Simulation summary

When Nb-doped InGaZnO$_4$ (R3m, 11.1% of Zn sites substituted, 1.4×10²¹ cm⁻³) (Ga/Zn layer-ordered crystal, periodic neutral dopants, pristine r2SCAN cell, no SOC) is calculated with TASK on r2SCAN geometries (remark: the same calculation in HSE06 missed its lab check), the calculated change in E$_g$ with doping (host-like valence edge to host-like conduction edge) is 0.162 eV.
When Be-doped GaN (P63mc, 2.78% of Ga sites substituted, 1.2×10²¹ cm⁻³) (neutral dopants on a regular lattice, r2SCAN cell of the dopant-free crystal, SOC off) is calculated with LAK on r2SCAN geometries (remark: the same calculation in HSE06 missed its lab check), the calculated change in E$_g$ with doping (host-like valence edge to host-like conduction edge) is 0.006 eV.
We ran TASK on r2SCAN geometries on In$_2$O$_3$ (space group Ia-3) with 6.25% of the In atoms replaced by Tl (1.9×10²¹ cm⁻³) (charge-neutral periodic doping, site bonded to 6 oxygen atoms, cell fixed to the undoped r2SCAN lattice, dopant site symmetry 2, no spin-orbit interaction) (remark: the same calculation in HSE06 missed its lab check; another form is close in energy, and other methods may prefer it; other states lie between the host-like edges) and found that its calculated change in E$_g$ with doping (host-like valence edge to host-like conduction edge) is -0.240 eV.
We ran r2SCAN on r2SCAN+rVV10 geometries on 2H-MoSe$_2$ (space group P63/mmc) doped with 2.0×10²¹ cm⁻³ rhenium occupying 12.5% of the molybdenum sites (layered bulk, periodic dopants (q = 0), undoped r2SCAN+rVV10 cell, w/o SOC) (remark: the same calculation in HSE06 missed its lab check) and found that its calculated change in E$_g$ with doping (host-like valence edge to host-like conduction edge) is -0.005 eV.
When B-doped 3C-SiC (F-43m) with 6.25% of the Si sites substituted (3.0×10²¹ cm⁻³) (neutral dopants on a regular lattice, r2SCAN cell of the dopant-free crystal, SOC off) is calculated with r2SCAN (remark: the same calculation in HSE06 missed its lab check), the calculated change in E$_g$ with doping (host-like valence edge to host-like conduction edge) is -0.002 eV.
When GaAs (F-43m) with Sn replacing 3.7% of the Ga atoms (8.1×10²⁰ cm⁻³) (neutral dopants on a regular lattice, r2SCAN cell of the dopant-free crystal, SOC off) is calculated with LAK on r2SCAN geometries (remark: the same calculation in HSE06 missed its lab check), the calculated change in E$_g$ with doping (host-like valence edge to host-like conduction edge) is -0.057 eV.
We ran TASK on r2SCAN geometries on the R3m phase of InGaZnO$_4$ with fluorine impurities occupying 1.56% of the oxygen lattice sites (7.7×10²⁰ per cm³) (crystal with Ga and Zn in separate layers, periodic array of neutral dopants, site beside 1 Ga and 3 Zn, at the undoped r2SCAN lattice, site symmetry 3m, no spin-orbit coupling) (remark: the same calculation in HSE06 missed its lab check; another form is close in energy, and other methods may prefer it) and found that its calculated change in E$_g$ with doping (host-like valence edge to host-like conduction edge) is -0.018 eV.
When Sn-doped InGaZnO$_4$ (R3m, 11.1% of In sites substituted, 1.4×10²¹ cm⁻³) (Ga/Zn layer-ordered crystal, periodic neutral dopants, pristine r2SCAN cell, no SOC) is calculated with TASK on r2SCAN geometries (remark: the same calculation in HSE06 missed its lab check), the calculated change in E$_g$ with doping (host-like valence edge to host-like conduction edge) is -0.193 eV.
When SiGe (F-43m) with 6.25% of the Ge atoms replaced by Tl (1.5×10²¹ cm⁻³) (ordered alloy, neutral dopants in a periodic supercell, undoped r2SCAN lattice parameters, without SOC) is calculated with LAK on r2SCAN geometries (remark: the same calculation in HSE06 missed its lab check), the calculated change in E$_g$ with doping (host-like valence edge to host-like conduction edge) is -0.221 eV.
When Si$_3$Ge:Sn (P-4m2, [Sn] = 1.9×10²⁰ cm⁻³, 1.56% of Ge sites) (ordered alloy, neutral dopants in a periodic supercell, undoped r2SCAN lattice parameters, without SOC) is calculated with TASK on r2SCAN geometries (remark: the same calculation in HSE06 missed its lab check), the calculated change in E$_g$ with doping (host-like valence edge to host-like conduction edge) is -0.010 eV.
We ran HSE06 on r2SCAN geometries on SiGe (F-43m) with Sb replacing 1.56% of the Ge atoms (3.7×10²⁰ cm⁻³) (ordered alloy, neutral dopants in a periodic supercell, undoped r2SCAN lattice parameters, without SOC) (remark: this method missed its lab check) and found that its calculated change in E$_g$ with doping (host-like valence edge to host-like conduction edge) is -0.021 eV.
We ran LAK on r2SCAN+rVV10 geometries on hexagonal 2H-WSe$_2$ (P63/mmc) with W sites 3.12% occupied by Ta (5.0×10²⁰ dopants/cm³) (layered bulk, periodic dopants (q = 0), undoped r2SCAN+rVV10 cell, w/o SOC) (remark: the same calculation in HSE06 missed its lab check) and found that its calculated change in E$_g$ with doping (host-like valence edge to host-like conduction edge) is -0.035 eV.